Computed values

bare MgO(100), reaction MgCl2(CH3CN)* + 2 H* (on O) → Mg vacancy holding 2 H + MgCl2(CH3CN)(g) at a top Mg atom (originally bonded to 5 O), 1.41 nm² cell / RPBE//r2SCAN+rVV10 (remark: not checked against measurements; a state may be metastable) / desorption energy of the etch product 1.10 eV
hydroxylated monoclinic ZrO2(001), with 7.5 bridging OH per nm², reaction O-H* + WF6 → O-WF5* + HF (first ligand exchange), 1.07 nm² cell / HSE06-D3(BJ)//r2SCAN+rVV10 / computed gap of the thin slab with its surface states (before the step) 5.52 eV / highest occupied level of the slab (before the step, relative to vacuum) -7.86 eV / lowest unoccupied level of the slab (before the step, relative to vacuum) -2.35 eV / computed gap of the thin slab with its surface states (at the transition state) 4.10 eV / computed gap of the thin slab with its surface states (after the step, with any gaseous product gone) 4.57 eV / highest occupied level of the slab (after the step, with any gaseous product gone, relative to vacuum) -8.81 eV
removal of OAc from gaseous Sc(OAc)3 to leave Sc(OAc)2 / B2GP-PLYP-D3(BJ)//ωB97X-D3(BJ) (remark: not checked against measurements) / bond dissociation energy at 0 K 5.89 eV
Ge(111), with one H on each top Ge atom, etch step (*Ge)Ge(OH)3 + H2O(g) → *GeH + Ge(OH)4(g) (H2O breaking the last Ge-Ge back bond), 1.25 nm² cell / HSE06-D3(BJ)//r2SCAN+rVV10 (remark: not checked against measurements) / adsorption energy before reaction (negative if bound) -0.48 eV / reaction energy (from the separated reactants to the separated products) 0.56 eV / reaction energy (from the separated reactants to the adsorbed products, before desorption) 0.22 eV / desorption energy of the gaseous product 0.33 eV
bare CoSi2(111), ending in a Si-Co-Si trilayer, I atom (bonded to Si, and to Co of the surface) of intact adsorbed SiI4, coverage 0.91 per nm² / r2SCAN ΔSCF on r2SCAN+rVV10 geometries (remark: its lab check passed, but had no case like this; at best metastable, as a reacted form is lower) / core-level I 3d5/2 binding energy (from the Fermi level, calibrated to one measured line) 620.07 eV
TaC (tantalum carbide) [Fm-3m, no. 225], random distribution of Cu on the Ta sublattice, 2.9 per 100 lattice sites, or 6% of the Ta sites, atoms at rest, averaged over directions / r2SCAN + Kubo-Greenwood on PBEsol geometries / residual resistivity 33.0 μΩ cm / residual resistivity per defect concentration 11 μΩ cm per % of sites
Ga2O3 in the amorphous phase, O atom (bonded to 3 Ga; 3.75 Å from the defect) at interstitial H (charge -1; as H on metal; nearest metals Ga at 1.6 Å, Ga at 2.3 Å, Ga at 3.0 Å, Ga at 3.1 Å and Ga at 3.2 Å) / LAK on r2SCAN geometries (remark: such values missed their lab check; a learned potential made the glass; usually not the lowest form at this charge) / quadrupole coupling C_Q of ¹⁷O 4.66 MHz
amorphous Ga-Zn oxide (Ga:Zn = 5:1), nearest metal to an H on metal at interstitial H (charge -1) / HSE06 ΔSCF on r2SCAN geometries (remark: not checked against measurements; a learned potential made the glass; without the cell's charged background, about 0.2 eV higher per unit of positive charge; some sites include a lasting rearrangement of the glass; most sites probably have a lower form) / core-level Ga 2p binding-energy shift (relative to its element's mean in the defect-free film, mean over 26 sites where that is Ga) -0.24 eV / core-level Ga 2p binding-energy shift (relative to its element's mean in the defect-free film, lowest of 26 sites where that is Ga) -0.77 eV / core-level Ga 2p binding-energy shift (relative to its element's mean in the defect-free film, highest of 26 sites where that is Ga) 0.30 eV / core-level Ga 2p binding-energy shift (relative to its element's mean in the defect-free film, mean over the 11 sites where it's bonded to 3 O and 1 H) -0.03 eV / core-level Ga 2p binding-energy shift (relative to its element's mean in the defect-free film, mean over the 13 sites where it's bonded to 4 O and 1 H) -0.37 eV / core-level Zn 2p binding-energy shift (relative to its element's mean in the defect-free film, mean over 6 sites where that is Zn) 0.03 eV
AlSb (aluminum antimonide), Hf on the Al site, charge +1, no free-carrier scattering, 1e20 defects/cm³ / r2SCAN + T-matrix and Boltzmann transport (remark: this method missed its lab check on dopants that give free carriers; the defect's scattering is probably a little low) / lattice thermal conductivity at 200 K 26.0 W/(m K) / lattice thermal conductivity at 400 K 16.4 W/(m K) / lattice thermal conductivity at 600 K 12.1 W/(m K)
SiO2 on GaN(1-100), O atom (bonded to 3 Si at 1.78 to 1.82 Å; 4.5 Å from the defect's centre; 5.6 Å into the amorphous SiO2 from the interface) at an O vacancy (charge +2; 4.3 Å into the amorphous SiO2 from the interface) in a stack / HSE06 ΔSCF (remark: atoms' shifts narrowly missed their lab check; one small model of the interface; not converged with the cell's size) / core-level O 1s binding-energy shift (relative to the same atom without the defect) 3.01 eV
Se-doped GaAlAs2 (P-4m2, 3.12% of As sites substituted, 6.8×10²⁰ cm⁻³), ordered alloy, periodic array of neutral dopants, at the undoped r2SCAN lattice, no spin-orbit coupling / LAK on r2SCAN geometries (remark: not checked against measurements) / computed band gap of the undoped host 1.811 eV
amorphous In-Ga-Zn oxide (In:Ga:Zn = 3:2:1), O atom (bonded to 1 In, 2 Ga and 1 Zn at 1.98 to 2.15 Å), defect-free, quenched sample 6 / HSE06 on r2SCAN geometries (remark: such values missed their lab check; a learned potential made the glass) / quadrupole coupling C_Q of ¹⁷O 2.25 MHz
rearranged form of amorphous Al2O3 with F, one impact of a neutral 25 eV Ar atom, incident along the normal, aimed at a point 0.1 Å from the highest Al atom, on a line that passes 0.84 Å from F 1.3 Å above the top and 0.10 Å from Al at the top, slab at 0 K / r2SCAN (remark: not checked against measurements; one trajectory, not a mean; a learned potential made the glass) / lasting energy change (of the relaxed slab and whatever left it, at rest, over the untouched slab and the free projectile) 1.40 eV
nitrogen-vacancy–chlorine complex near the interface of Si3N4-capped polar Al0.25Ga0.75N, 1.4 Å into the Al0.25Ga0.75N from interface 1, the metal face, (0001), of Al0.25Ga0.75N against Si3N4 / HSE06 (remark: one site in one model; not checked against measurements) / passivation reaction energy (negative if exothermic) exchanging atoms with Cl2 molecules (Fermi level at mid-gap of Al0.25Ga0.75N) -0.91 eV / passivation reaction energy (negative if exothermic) from HCl, releasing 1/2 H2 (Fermi level at mid-gap of Al0.25Ga0.75N) 0.07 eV
reconstructed fluorinated monoclinic HfO2(-111) surface bearing F, after adsorption of 6.1 HF/nm², reaction HF(g) → HF(surface, split or whole), 1.31 nm² cell / RPBE//r2SCAN+rVV10 (remark: not checked against measurements; a rebuilt layer, which a real surface needn't reach) / mean reaction energy (from zero up to this coverage) -0.82 eV / mean reaction energy (from 4.6 per nm² up to this coverage) -0.69 eV
non-crystalline In–Ga–Zn oxide with [In]:[Ga]:[Zn] = 1:2:1, O atom (bonded to 3 Ga; 2.24 Å from the defect) at interstitial H (charge -1; as a hydroxyl; nearest metals Ga at 2.5 Å, In at 2.7 Å, In at 3.0 Å, Ga at 3.1 Å and Zn at 3.1 Å) / HSE06 on r2SCAN geometries (remark: such values missed their lab check; a learned potential made the glass; it may ionize in a larger cell; metals trap two of the electrons, and in HSE06 such forms are almost never as stable as charge +1) / quadrupole coupling C_Q of ¹⁷O 3.42 MHz